Computed values

Cs2GeBr6 (space group Fm-3m) by DFT-HSE06 -> computed direct band gap 1.79 eV
RbCuFeF7 (space group I4mm) by DFT-r2SCAN -> computed direct band gap 0.47 eV